Calculations on the reaction [CH3O3S]* + Ru(tmm)(CO)3 → [CH3O3S]Ru(tmm)(CO)2* + CO (Ru(tmm)(CO)3 = tricarbonyl(trimethylenemethane)ruthenium) at a full inhibitor layer of methanesulfonic acid (bound by MeSO3H → CH3SO3* + ½ H2; 5.7 per nm²) on clean (0001) facet of Ru (cell footprint 1.57 nm²) with rev-vdW-DF2//r2SCAN+rVV10 (remark: not checked against measurements; an unconfirmed saddle) yield a transition-state energy (relative to the separated reactants) of 1.27 eV and an activation barrier (from the adsorbed state) of 1.60 eV.